| compound | symmetry | theory | N(E) within ~0.4 eV of EF [states/eV per atom] | DOS spin polarization near EF [%] | largest on-site spin moment [μB] |
|---|---|---|---|---|---|
| tetragonal Co4PdTi5 | #123 | r²SCAN | 0.804 | 36.19 | 1.436 |